a Ga dangling bond (backed by two As and one O) with Mg in place of the Ga near the interface of Al2O3 on cation-terminated In0.5Ga0.5As(001), 0.3 Å into the In0.5Ga0.5As from interface 2, the lower cation-terminated (001) face of In0.5Ga0.5As against Al2O3
functional: HSE
remark: one site in one model; the defect moves or rebonds away from this site; a hybrid's energy for a metal is a doubtful reference; not checked against measurements
passivation reaction energy (negative if exothermic) exchanging atoms with hcp Mg and α-Ga (Fermi level at mid-gap of In0.5Ga0.5As): -1.33 eV

the gas-phase abstraction Ti(N(CH3)2)2Cl2 + OH → Ti(CH3NCH2)(N(CH3)2)Cl2 + H2O
functional: PBE0-D3(BJ)//ωB97X-D3(BJ)
remark: the same calculation in ωB97M-V missed its lab check on activation energies
activation enthalpy at 298 K relative to the separated reactants on the doublet surface: -109.3 kJ mol⁻¹

α-quartz SiO2(10-10) with 7.6 vicinal silanols per nm², ordered monolayer of the silanetriol C6H8O3Si (O-H* + R-Si(OH)3 → O-Si(OH)2R* + H2O, R = phenyl), coverage 3.82 molecules nm⁻², 2 per surface cell
functional: rev-vdW-DF2
remark: the silanes aren't cross-linked
average number of bonds anchoring the adsorbate to the surface: 1 per molecule
mean d(Si_mol–O_surf): 1.68 Å

C on Ga's site near the interface of Si3N4 on the polar faces of GaN, 3.7 Å into the GaN from interface 1, the Ga face, (0001), of GaN against Si3N4
functional: HISS
remark: one site in one model; the same calculation in HSE06 missed its lab check
+2/+1 trap level above the GaN valence band edge: 1.22 eV
+1/0 trap level above the GaN valence band edge: 3.02 eV

In-Ga-O in the amorphous phase (In:Ga at. ratio 2:1), In atom (bonded to 5 O at 2.04 to 2.23 Å), pristine structure from quench run 8
functional: r²SCAN
remark: such values missed their lab check, which had only other elements; a learned potential made the glass
nuclear quadrupole interaction constant C_Q(¹¹⁵In): 301 MHz
asymmetry η<sub>Q</sub> of the quadrupole coupling tensor: 0.83

clean anatase-TiO<sub>2</sub>(101) slab, surface O atom (bonded to 2 Ti, and to Si of the adsorbate; 0.3 Å above the adsorbate-free surface's top heavy atom) beside reacted SiCl4 (split into Cl3Si (on O and Ti) and Cl (on Ti)), adsorption density 0.86 nm⁻²
functional: r²SCAN ΔSCF on r²SCAN+rVV10 geometries
remark: its lab check passed, but had no case like this; other products may be lower
binding energy E<sub>b</sub> of the oxygen 1s level with respect to the vacuum level of the surface without adsorbates (calibrated to one measured line): 536.89 eV
oxygen 1s core-electron binding energy shift (ΔCEBE) from the same level in the substrate: 1.31 eV
O 1s BE shift from the substrate line (initial-state part only): 0.35 eV
ΔBE_final(O 1s) vs. substrate peak: 0.96 eV

Ag segregated to the Σ11 (113)[1-10] symmetric tilt GB in face-centred cubic Rh, number of solute atoms per unit GB area = 1.19 nm⁻²
functional: RPBE
remark: the same calculation in r2SCAN missed its lab check
lowest segregation energy E<sub>seg</sub>,min with respect to the most stable solute site in bulk Rh (negative if bound): -0.34 eV

anatase TiO<sub>2</sub> supercell of 16 formula units with 2 Ti replaced by Nd and 1 O vacancy, most stable arrangement found, zero stress, space-group symmetry Pm, ideal anatase cell axes ordered a ≤ b, clamped single domain, 0 K
functional: DFT-LDA
remark: the same calculation in r2SCAN+rVV10 missed its lab check; the anatase cell is partly reconstructed; functionals give different space groups; the cell is polar, so this may be a frozen ferroelectric's response
secant permittivity along a between ±1 MV/cm: 67.4
ΔP<sub>a</sub> at E = 1 MV/cm: 5.88 μC/cm²
stored energy density ∫E dP from 0 to 1 MV/cm along a: 2.54 J/cm³

free-standing rutile (P42/mnm) SnO<sub>2</sub>(110) slab with 4 cation layers, 2×1 supercell of 43 Å², on each face 1 O sites each replaced by 2 Cl
functional: r²SCAN+rVV10
remark: not checked against measurements
average metal–oxygen bond distance for surface O bonded to 3 cations: 2.06 Å
avg. Bader charge of surface O (CN = 3): -1.28 e

Mo(cyclo[CCHCHCHCH]) adsorbed on Si-terminated Mo5Si3(110)
functional: RPBE//rev-vdW-DF2
remark: the same calculation in rev-vdW-DF2 missed its lab check
formation energy (reference species: Mo(s), CH<sub>4</sub>(g), H<sub>2</sub>(g)): 6.79 eV

In-Ga-O in the amorphous phase (In:Ga at. ratio 1:2), O atom (bonded to 1 In and 2 Ga; 3.34 Å from the defect) at an O vacancy (charge +2; the missing O was bonded to 2 Ga; nearest metals Ga at 1.9 Å, Ga at 2.7 Å, Ga at 2.8 Å, In at 2.8 Å and Ga at 3.1 Å)
functional: HSE06 on r²SCAN geometries
remark: such values missed their lab check; a learned potential made the glass; the sign means little, as η is near 1
¹⁷O quadrupolar coupling constant C_Q: 4.19 MHz

SiH<sub>2</sub>I<sub>2</sub> on GaN(0001), top Ga atoms three-quarters NH<sub>2</sub>-terminated and one-quarter NH<sub>3</sub>-terminated, undissociated, 0.95 molecules/nm²
functional: ωB97M-V//r²SCAN+rVV10
remark: not checked against measurements; the slab has an unscreened polarization field
adsorption energy (negative if bound): -0.52 eV

the gas-phase reaction Hf(CH3O)(MeCp)2(CH3) + SiH(NH2)3 → HfH(CH3O)(MeCp)(CH3) + Si(NH2)3(cyclo[C(CH3)CHCHCHCH]), second reactant: a molecular model of a hydride on nitride; surface modeled: silicon nitride
functional: transition-state theory with Eckart tunneling on PBE0-D3(BJ)//ωB97X-D3(BJ)
remark: not checked against measurements; another of the model's groups binds in the highest saddle, which may lie too low
decadic logarithm of the reaction rate constant in cm³ per molecule per second at 100 °C in the high-pressure limit: -38.3
decadic logarithm of the reaction rate constant in cm³ per molecule per second at 200 °C in the high-pressure limit: -33.8
decadic logarithm of the reaction rate constant in cm³ per molecule per second at 300 °C in the high-pressure limit: -30.8
decadic logarithm of the reaction rate constant in cm³ per molecule per second at 400 °C in the high-pressure limit: -28.7

Ga-Zn-O in the amorphous phase (Ga:Zn at. ratio 1:1), Ga atom (bonded to 4 O; 3.36 Å from the defect) at an O vacancy holding one H (charge -1; as H on metal; the missing O was bonded to 2 Ga and 1 Zn; nearest metals Ga at 1.4 Å, Ga at 2.0 Å, Zn at 2.0 Å, Ga at 3.3 Å and Ga at 3.5 Å)
functional: r²SCAN
remark: not checked against measurements; a learned potential made the glass; metals trap two of the electrons; includes a lasting rearrangement of the glass; without the cell's charged background, about 0.2 eV higher per unit of positive charge; with the core hole its sign may differ
initial-state Ga 1s core-level shift (CLS) from the mean Ga binding energy in the defect-free film: -0.16 eV
initial-state Ga 1s core-level binding energy shift relative to the same atom in the defect-free structure: 0.12 eV

cubic Sc2O3 in Ia-3, Al on Sc's site next to F on O's site, in its lowest form at each charge
functional: HSE
remark: not checked against measurements
relaxation volume of the defect with charge 0: -5.4 Å^3

the reaction SiH2Cl2* → SiH2Cl* + Cl* on Ni/Si-terminated NiSi(111) precovered with 1.9 Me-amd per nm², 1.54 nm² cell, Me-amd: N,N'-dimethylacetamidinate
functional: r²SCAN+rVV10//rev-vdW-DF2
remark: the same calculation in rev-vdW-DF2 missed its lab check on clean surfaces' barriers; the search may have missed a lower arrangement of the layer; getting through the layer probably has a higher barrier; an earlier saddle may be higher; the top lies below the separated reactants or products
apparent activation energy relative to the gas-phase reactant: -0.68 eV